Computed values

Formula, Symmetry, Case, Theory, Result, measured
ZrPSe, "Immm, No. 71", -, r2SCAN meta-GGA, mass density 5.43 g/cm^3; energy relative to competing phases 31 meV/atom; cohesive energy of the solid 5.17 eV/atom; total DOS at the Fermi energy 0.17 per eV per atom, -
RuTcI4Cl2, "C2/m, No. 12", -, r2SCAN+rVV10, mass density 5.25 g/cm^3; energy relative to competing phases 12 meV/atom; cohesive energy of the solid 3.15 eV/atom, -
K4Ni3F12, I4/mmm, -, r2SCAN+U, volume 13.4 A^3/atom, -
calcium beryllium silicide (CaBeSi), "P-6m2, No. 187", -, r2SCAN meta-GGA, mass density 2.24 g/cm^3; cohesive energy of the solid 3.89 eV/atom; total DOS at the Fermi energy 0.35 per eV per atom, -
pyrite-type RuS2, -, -, HSE06 hybrid DFT, "calculated smallest direct band-gap energy E_g,dir 2.12 eV", smallest direct gap 1.85 eV
zinc chromium fluoride (ZnCrF6), "R-3, No. 148", -, r2SCAN meta-GGA, mass density 4.02 g/cm^3; energy relative to competing phases -37 meV/atom; cohesive energy of the solid 3.97 eV/atom, -
ordered RbMg0.5Hg0.5Br3, "C2/m, No. 12", -, r2SCAN+rVV10, net magnetization 0.00 Bohr magnetons per atom, -
YbNiC2, Cc, no spin, r2SCAN meta-GGA, mass density 8.79 g/cm^3; cohesive energy of the solid 5.83 eV/atom; total DOS at the Fermi energy 0.551 per eV per atom, -
cubic perovskite SrCrO3, -, "double counting: following, kelvin: 600", "PBEsol+DMFT at 600 K, paramagnetic", DMFT gap in the paramagnetic phase 0.0 eV; DFT+DMFT mass enhancement factor 3.2; DMFT electronic specific heat coefficient per formula unit 25.6 mJ/(mol K²); maximum single-axis long-lived local moment of the paramagnetic phase from DMFT 1.7 μ_B; largest equal-time local moment ⟨m_z²⟩^(1/2) from dynamical mean-field theory (DMFT) 2.27 μ_B, -
barium iron sulfide (BaFe2S3), "Amm2, No. 38", -, r2SCAN meta-GGA, E_f -1.24 eV/atom, -
lead manganese oxide (PbMnO3), "P4mm, No. 99", -, r2SCANh, calculated energy band gap 0.14 eV, -
nickel osmium selenide (NiOsSe4), "P2_1/c, No. 14", -, r2SCAN meta-GGA, E_f -0.29 eV/atom, -